Cu2Br3Cl in P1 by optB86b-vdW -> maximum magnetic moment on an individual atom 0.34 μ_B, net magnetization 0.00 T, ferromagnetic stabilization energy relative to the lowest competing magnetic order -27 meV per magnetic atom
LiTlO2 in P4_12_12 by r²SCAN -> computed band gap 0.96 eV